First-principles data

r²SCAN gives A15 Ta₃Sb a rms displacement along one axis at 298 K (Ta) of 0.057 Å and a rms displacement along one axis at 298 K (Sb) of 0.061 Å.
r2SCAN+U gives Zn₂CoO₄ (P4₁22, tetragonal) a rms displacement along one axis at 298 K (Zn) of 0.075 Å, a rms displacement along one axis at 298 K (Co) of 0.055 Å and a rms displacement along one axis at 298 K (O) of 0.072 Å.
r²SCAN gives BaMnSi₂S₆ (C2/c, monoclinic) a rms displacement along one axis at 298 K (Ba) of 0.129 Å, a rms displacement along one axis at 298 K (Mn) of 0.127 Å, a rms displacement along one axis at 298 K (Si) of 0.090 Å and a rms displacement along one axis at 298 K (S) of 0.106 Å.
r²SCAN gives Ca2HfO4 (Pbam) a rms displacement along one axis at 298 K (Ca) of 0.073 Å, a rms displacement along one axis at 298 K (Hf) of 0.060 Å and a rms displacement along one axis at 298 K (O) of 0.074 Å.
r²SCAN predicts that Ca₂HfSnO₆ (P2₁/c, monoclinic) has a rms displacement along one axis at 298 K (Ca) of 0.082 Å, a rms displacement along one axis at 298 K (Hf) of 0.055 Å, a rms displacement along one axis at 298 K (Sn) of 0.053 Å and a rms displacement along one axis at 298 K (O) of 0.081 Å.
r²SCAN gives CaGa₂As₂ (P6₃/mmc, hexagonal) a rms displacement along one axis at 298 K (Ca) of 0.100 Å, a rms displacement along one axis at 298 K (Ga) of 0.095 Å and a rms displacement along one axis at 298 K (As) of 0.087 Å.
r²SCAN predicts that Na₄PbO₄ (sodium orthoplumbate) (P1̄, triclinic) has a rms displacement along one axis at 298 K (Na) of 0.117 Å, a rms displacement along one axis at 298 K (Pb) of 0.091 Å and a rms displacement along one axis at 298 K (O) of 0.113 Å.
r2SCAN+U gives MgFeCrO₄ (P4₁22, tetragonal) a rms displacement along one axis at 298 K (Mg) of 0.070 Å, a rms displacement along one axis at 298 K (Fe) of 0.066 Å, a rms displacement along one axis at 298 K (Cr) of 0.057 Å and a rms displacement along one axis at 298 K (O) of 0.069 Å.